Simulation summary

wurtzite gallium nitride in P6$_3$mc, #186, scandium–cadmium complex (Sc$_{Ga}$–Cd$_{Ga}$), charge 0, spin 1/2, about Cs symmetry, nucleus: Cd with 4 N at 2.14 to 2.28 Å, part of the defect, 2.28 Å from the atom with the most spin / HSE06 hybrid DFT (remark: the isotropic part lacks core polarization) / isotropic hyperfine parameter a(¹¹¹Cd) 435 MHz / anisotropic ¹¹¹Cd hyperfine coupling constant b (A∥ = a + 2b) -47.9 MHz
zinc-blende GeSi, cadmium substituting for silicon (Cd$_{Si}$), an ordered alloy, charge 0, spin 1, about C3v symmetry, nucleus: Cd with 4 Ge at 2.50 to 2.60 Å, part of the defect, 2.6 Å from the atom with the most spin / r²SCAN on HSE06 geometries (remark: the ground state is unsure; probably depends on the cell's size; the isotropic part lacks core polarization) / isotropic hyperfine parameter a(¹¹¹Cd) 105 MHz / anisotropic ¹¹¹Cd hyperfine coupling constant b (A∥ = a + 2b) 24.8 MHz